First-principles data

ordered Hf0.5Zr0.5O2 [P-4m2, tetragonal]
functional: PBE0@PBE
calculated band gap: 7.0 eV

double perovskite cesium sodium yttrium chloride, using the Cs2NaLaCl6 cell parameters
functional: DFT (PBEsol)
electron effective mass: 1.60 electron masses